DFT results

At the revPBE+D3(BJ) level, the lanthanum lutetium oxide LaLuO3 (R-3c, #167) (under an applied pressure of 4 GPa) shows an electron effective mass of 0.61 m_e.